Q: What does PET-OMAD-S (machine-learned potential) give for Hf4RhIn in P4/mmm (remark: without LO-TO splitting)?
A: The highest Γ-point phonon frequency is 158 cm⁻¹.

Q: What does r²SCAN give for pyrite-type SiO2 in Pa-3, No. 205 (under 3 GPa pressure)?
A: The a is 4.431 Å, the D_calc is 4.588 g cm⁻³, the ⟨d_NN⟩ is 1.811 Å, the d_min(Si–first shell) is 1.811 Å, the distance from Si to its farthest first-shell neighbor is 1.811 Å and the volume change is -0.836 %.
Experiment gives SiO2 (α-tridymite) at ambient pressure a density of 2.26 g/cm³.

Q: What does SevenNet-l3i5 (machine-learned potential) give for MoPdSe4 in P21/c?
A: The mean atomic volume is 20.3 A^3/atom.

Q: What does MACE-MPA-0 (machine-learned potential) give for Ni1 Rh5 in P4/mmm, No. 123 (-1% [001] uniaxial strain) (remark: without LO-TO splitting)?
A: The highest Γ-point phonon frequency is 225 cm⁻¹.

Task: estimate the r²SCAN result for CaBeSbH in P3m1.
Answer: lowest ω_opt(Γ) (< 0 if imaginary) 149.2 cm⁻¹, direction-averaged optical dielectric constant 9.183, direction-averaged n(0) 3.030 and signed birefringence (n_ε − n_ω) -0.326

Task: estimate the r2SCAN+D3(BJ) result for Hf1 S4 Se2 Zr2 in P-3m1, No. 164.
Answer: lowest ω_opt(Γ) (< 0 if imaginary) 20.43 cm⁻¹

Q: What does r²SCAN give for PtAuAg2 in P-6m2?
A: The electrical resistivity at 300 K is 3.7 μΩ·cm.

Q: What does rMS-RPBEl give for rhombohedral NiF3 in R-3c?
A: The magnetic moment is 0.25 μB per atom.